First-principles data

With PBE, we obtain for CrPt2Zn2 [I4mm] a largest atomic magnetic moment of 2.88 μB, a spontaneous magnetization of 0.00 T, an absolute value of the spin polarization at EF of 0.0 % and an energy gain of the FM state over the most stable alternative spin configuration of -439.3 meV per magnetic atom.

With r2SCAN, we obtain for ReCoIr6 [P4/nmm] a largest atomic magnetic moment of 2.10 μB, a spontaneous magnetization of 0.00 T, an absolute value of the spin polarization at EF of 0.0 % and an energy gain of the FM state over the most stable alternative spin configuration of -2 meV per magnetic atom.